Simulation summary

La₂NiGa₂ in #12 by DFT-r2SCAN -> colour CIELAB (L*) 77, colour CIELAB (a*) 1, colour CIELAB (b*) -1, colour CIELAB (C*) 1
double perovskite Ba₂YBiO₆ by DFT-r2SCAN -> highest NQR line (O) 1.38 MHz
Ba₂AgZn₃Ga₄ in #115 by DFT-r2SCAN -> interband ε2 (3 eV) 12, interband ε2 (5 eV) 5.4
WNiRhPt in I-4m2 by DFT-r2SCAN -> reflectance (450 nm) 65 %, reflectance (550 nm) 59 %, reflectance (633 nm) 60 %, reflectance (650 nm) 60 %
Cu₂ZnAlSe₄ in #121 by DFT-r2SCAN -> reflectance (450 nm) 18 %, reflectance (550 nm) 13 %, reflectance (633 nm) 12 %, reflectance (650 nm) 12 %
NiTe₄O₁₂ in #1 by r2SCAN+U shifted to the HSE06 gap -> theoretical onset above band gap 0.63 eV, onset of direct absorption at 10 per μm 2.37 eV, efficiency of an ideal solar cell 0.5 μm thick by direct absorption 14.7 %
Tl₂Zn₃TcF₁₂ in #166 by DFT-r2SCAN -> other spins edge below the valence band top 0.04 eV, other spins edge above the conduction band bottom 1.16 eV
Pd2ZnAl4 in P4/mmm by DFT-r2SCAN -> colour CIELAB (L*) 78, colour CIELAB (a*) -3, colour CIELAB (b*) -5, colour CIELAB (C*) 6
MnPd₂O₆ in #162 by r2SCAN+rVV10 -> hole mass (in the ab plane) 2.8 m_e, hole mass (along c) 4.0 m_e
MnCoRhAl in #216 by DFT-r2SCAN -> nearest neighbours (Co–Al) 2.56 Å, nearest neighbours (Mn–Co) 2.56 Å, nearest neighbours (Mn–Rh) 2.56 Å
K2Pd2USe4 in C2/m by r2SCAN+rVV10 -> largest spin moment within a sphere 1.59 μB
Pb₂AuBr₆ in #14 by r2SCAN+rVV10 -> volume 30 Å³ per atom
Co3PdGa4 in Pmmm by DFT-r2SCAN -> shear modulus 70.9 GPa, Young's modulus 187 GPa, Poisson ratio 0.32, density 9.32 g/cm³, hydrostatic bulk modulus 170 GPa, universal anisotropy index 0.73
C₅H₁₂CuN₂O₄ in #2 by r2SCAN+rVV10 -> field gradient Vzz (Cu) -6.14 ×10²¹ V/m², field gradient's asymmetry (Cu) 0.35, quadrupole coupling size (Cu) 32.6 MHz, highest NQR line (Cu) 16.7 MHz
HoNiAl₄ in #63 by DFT-r2SCAN -> absorption of a small sphere in water (400 to 700 nm) 12 μm²/μm³, absorption of a small sphere in water (700 to 1350 nm) 4.6 μm²/μm³
Rb₃BiNp₂O₉ in #164 by DFT-r2SCAN -> magnetic moment 0.0 μB per atom